Simulation summary

PBEsol run on Cu2AgCo2 (space group C2/m), uniaxial strain ε = -1% along [001] finished: lattice constant a = 7.973 Å, lattice constant b = 3.554 Å, lattice constant c = 5.785 Å, density = 9.684 g/cm³, mean distance to the nearest neighbour = 2.503 Å, shortest distance from Co to its first shell of neighbours = 2.473 Å
r2SCAN run on PtSnS2Se2, 2D slab finished: lattice constant a = 3.690 Å, lattice constant b = 6.369 Å, mean distance to the nearest neighbour = 2.475 Å, height between the outermost atoms = 2.901 Å, shortest distance from Se to its first shell of neighbours = 2.500 Å, longest distance from Se to its first shell of neighbours = 2.689 Å
PBE run on FeSe, 2D slab (remark: doubtful) finished: lattice constant a = 3.682 Å, mean distance to the nearest neighbour = 2.301 Å, height between the outermost atoms = 2.761 Å, shortest distance from Se to its first shell of neighbours = 2.301 Å, longest distance from Se to its first shell of neighbours = 2.301 Å
PBE run on LaBiAl2O6 (space group R32) finished: lattice constant a = 5.413 Å, lattice constant c = 13.14 Å, density = 7.438 g/cm³, mean distance to the nearest neighbour = 2.028 Å